Simulation summary

Calculations on BaPt5 [P6/mmm] with r2SCAN yield a V/N of 19.4 Å3/atom.